Simulation summary

Crystal	Symmetry	System	Functional	Computed width of the largest electronic gap close to E_F [eV]	Computed HOMO-LUMO gap [eV]
alpha-SrSiO3	C2/c	Ca substituting for Sr (site 2 of 2), 1 in 6	HSE06	6.418	6.418